At the r2SCAN+rVV10 level, an SnS-type monolayer of SnSe (at -2% strain along the zigzag axis with the other axis held, uniform polarization reversal at fixed lattice, at the transition state) (remark: not checked against measurements) shows a distance from 5-fold coordinated tin to the nearest selenium atom of 2.68 Å and a longest Sn-Se distance for 5-coordinate Sn of 3.23 Å.